Computed values

gamma-Si3N4 in Fd-3m, +3.6% shear strain between [001] and [110] / r²SCAN / wavenumber of the lowest-lying optical phonon at the Brillouin zone centre (negative if imaginary): 313.7 1/cm / average high-frequency dielectric constant: 4.914 / static refractive index n(0) averaged over directions: 2.217; vs lab value: unstrained Si3N4 (amorphous): electronic permittivity 3.8, refractive index 2.06 (at 436 nm)
Re$_2$CoGa in F$\bar{4}$3m, cubic / r²SCAN / wavenumber of the lowest-lying optical phonon at the Brillouin zone centre (negative if imaginary): 145.2 1/cm